Computed values

TlCrS2 (space group R-3m) / PBEsol (remark: not the ground state) / magnetic moment 0.00 Bohr magnetons per atom; vs observed: TlCrS2 (phase not stated): saturation moment per atom = 0.497 μB (powder, 3 K)
CoAuAg2 (space group Pmm2) / PBE / enthalpy of formation 0.24 eV atom⁻¹